{"compound": "La2CoCuGe2N2", "space_group": "P-4m2", "method": "PBEsol", "remark": "the magnetic order is undecided", "magnetic moment per atom [μ_B/atom]": 0.00}